Simulation summary

an As vacancy near where Al2O3 meets the cation-terminated (001) face of In0.5Ga0.5As (4.9 Å into the In0.5Ga0.5As from interface 1, the upper cation-terminated (001) face of In0.5Ga0.5As against Al2O3, site bonded to 2 Ga + 2 In) was studied in HSE06 (remark: one site in one model; this method missed its lab check), where its Fermi-contact term A_iso for Ga-69, atom of highest spin density, q = 0 equals 1868.6 MHz.